Computed values

## intermetallic CoPd3Au2Sn8 [Pm]
LDA results
remark: doubtful: it includes the strain energy of another functional's geometry
formation enthalpy: -0.36 eV atom⁻¹

## yttrium scandium zinc nitride YSc2ZnN [P4/mmm]
r²SCAN results
formation enthalpy: -1.04 eV atom⁻¹

## intermetallic MoIr3Pt4 [I4/mmm]
LAK results
formation enthalpy: -0.04 eV atom⁻¹

## lead zinc telluride Pb4ZnTe5 [C2/m]
LDA results
remark: doubtful: it includes the strain energy of another functional's geometry
formation enthalpy: -0.28 eV atom⁻¹

## sodium fluoride NaF5 [I41/amd]
r²SCAN results
formation enthalpy: -0.88 eV atom⁻¹

## intermetallic Ta2W3Mo2 [R-3m]
AM05 results
remark: doubtful: it includes the strain energy of another functional's geometry
formation enthalpy: -0.12 eV atom⁻¹

## K3SeO4F [I4/mcm]
LAK results
remark: doubtful: it includes the strain energy of another functional's geometry
formation enthalpy: -1.94 eV atom⁻¹

## B4NAsSb2 [Amm2]
GGA-PBEsol results
formation enthalpy: 0.51 eV atom⁻¹

## GaAl4N2P3 [I-4m2]
PET-OMAD-S (machine-learned potential) results
formation enthalpy: -0.66 eV atom⁻¹

## zirconium tantalum vanadium oxide ZrTaV2O6 [R3]
r²SCAN results
formation enthalpy: -2.84 eV atom⁻¹

## intermetallic Mg3WPd12 [P4/mmm]
SevenNet-l3i5 (machine-learned potential) results
formation enthalpy: -0.42 eV atom⁻¹

## gold silver indium antimonide Au3AgIn3Sb2 [I-4m2]
r²SCAN results
formation enthalpy: -0.12 eV atom⁻¹

## nickel selenide Ni2Se3 [R-3m]
rev-vdW-DF2 results
formation enthalpy: -0.27 eV atom⁻¹

## zinc hafnium niobium carbide ZnHfNbC [P2/m]
MACE-MPA-0 (machine-learned potential) results
formation enthalpy: -0.50 eV atom⁻¹

## MgHg3S3Te [P3m1]
PET-OMat-S (machine-learned potential) results
formation enthalpy: -0.40 eV atom⁻¹

## BaCu2SiTe4 [I222]
PET-OMat-S (machine-learned potential) results
formation enthalpy: -0.47 eV atom⁻¹